First-principles data

Al3RhRu2 (10-10) in P-3m1, trigonal, 14.6 Å thick layer by HSE12s (remark: doubtful: it includes the strain energy of another functional's geometry) => surface energy 2.98 J/m2
MgO (11-20) in P6_3mc, hexagonal, 6.5 Å thick layer by GGA-PBEsol => surface energy 1.41 J/m2 [observed: MgO (Fm-3m): mean surface energy = 1 J/m² (298 K, in vacuum or inert gas)]
PdSe2 in Pa-3, (010) surface, 9.0 Å film by optB88-vdW (remark: doubtful: it includes the strain energy of another functional's geometry) => surface energy 0.34 J/m2
MoNb8 (100) in I4/mmm, tetragonal, 9.8 Å thick layer by BEEF-vdW (remark: doubtful: it includes the strain energy of another functional's geometry) => surface energy 2.52 J/m2
Sr6GeN2 (010) in C2/m, monoclinic, 5.3 Å thick layer by HSE06 (remark: doubtful: it includes the strain energy of another functional's geometry) => surface energy 0.33 J/m2
Hf3NiGe2 in Pnma, (100) surface, 15.9 Å film by r²SCAN => surface energy 1.91 J/m2
NiCo3 (100) in Pmmn, orthorhombic, 7.9 Å thick layer by HSE06 (remark: doubtful: it includes the strain energy of another functional's geometry) => surface energy 1.58 J/m2
Ni2Pd (10-10) in P-3m1, trigonal, 9.0 Å thick layer by r2SCAN+rVV10 (remark: doubtful: it includes the strain energy of another functional's geometry) => surface energy 2.13 J/m2